First-principles data

We ran HSE06 on Y on Al's site next to Zr on Al's site in wurtzite AlN in P63mc (charge -1, spin 1, about Cs symmetry, nucleus: Al with 4 N at 1.80 to 1.92 Å, 3.23 Å from the atom with the most spin, mean of 2 alike) (remark: sensitive to the k-mesh; the isotropic part lacks core polarization) and found that its isotropic component of the aluminum-27 hyperfine interaction is 9.19 MHz and its ²⁷Al anisotropic hyperfine constant b (A∥ = a + 2b) is 0.60 MHz.